Computed values

| crystal | symmetry | system | theory | remark | result |
|---|---|---|---|---|---|
| tetragonal Pt5Au | P4/mmm | - | GGA-PBEsol | - | electronic density of states near the Fermi level (within about 0.2 eV) 1.489 states/eV per atom |
| L10 VRh | - | (110) slab, 21.0 Å thick | HSE | - | electronic density of states near the Fermi level (within about 0.2 eV) 0.762 states/eV per atom |
| trigonal Co3Pt2NiSi3 | P3m1 | (11-20) slab, 3.8 Å thick | GGA-PBEsol | - | electronic density of states near the Fermi level (within about 0.2 eV) 0.949 states/eV per atom; spin polarization near EF -48.38 %; maximum local spin moment 1.463 μB |
| monoclinic Cu2In2Sb | C2/m | (110) slab, 10.5 Å thick | BEEF-vdW | - | electronic density of states near the Fermi level (within about 0.2 eV) 0.325 states/eV per atom |
| monoclinic Li8Pb3 | C2/m | (110) slab, 4.0 Å thick | r2SCAN+rVV10+SOC | - | electronic density of states near the Fermi level (within about 0.2 eV) 0.228 states/eV per atom |
| rhombohedral CoPdGe2Si2 | R3m | - | HSE | - | electronic density of states near the Fermi level (within about 0.2 eV) 0.174 states/eV per atom |
| tetragonal La4Ag2O | I4/mmm | (100) slab, 12.4 Å thick | GGA-PBEsol | - | electronic density of states near the Fermi level (within about 0.2 eV) 1.152 states/eV per atom |
| NaCl-type DyS | - | - | GGA-PBEsol | not the ground state | electronic density of states near the Fermi level (within about 0.2 eV) 3.282 states/eV per atom; ⟨vF⟩ 0.776 10⁵ m/s; spin polarization near EF -91.72 %; maximum local spin moment 4.504 μB |
| tetragonal Ca2Pd3 | P4/mbm | (100) slab, 10.5 Å thick | HISS | - | electronic density of states near the Fermi level (within about 0.2 eV) 0.269 states/eV per atom |
| tetragonal NiAg8 | I4/mmm | - | r²SCAN | - | electronic density of states near the Fermi level (within about 0.2 eV) 0.316 states/eV per atom |
| Ti3Pd2 | P4/mmm | - | r2SCAN+rVV10 | - | electronic density of states near the Fermi level (within about 0.2 eV) 0.983 states/eV per atom; spin polarization near EF 9.98 %; maximum local spin moment 0.727 μB |
| hexagonal Ba2CuZn | P6_3/mmc | (10-10) slab, 11.6 Å thick | r²SCAN | doubtful: the k-mesh, or the interpolation on it, may be too coarse | electronic density of states near the Fermi level (within about 0.2 eV) 0.907 states/eV per atom |
| monoclinic SrMnZrN3 | P2_1/m | (001) slab, 14.6 Å thick | HSE | - | electronic density of states near the Fermi level (within about 0.2 eV) 0.076 states/eV per atom; spin polarization near EF 26.80 %; maximum local spin moment 2.304 μB |
| Rb2TcCl2Br4 | I4/mmm | (101) surface, 11.7 Å film | r²SCAN | - | electronic density of states near the Fermi level (within about 0.2 eV) 1.475 states/eV per atom |
| orthorhombic Ge5Si3C2 | Imm2 | (010) slab, 3.6 Å thick | r2SCAN+SOC | doubtful | electronic density of states near the Fermi level (within about 0.2 eV) 0.256 states/eV per atom |
| orthorhombic VCr3 | Cmcm | (001) slab, 6.0 Å thick | GGA-PBEsol | - | electronic density of states near the Fermi level (within about 0.2 eV) 1.286 states/eV per atom |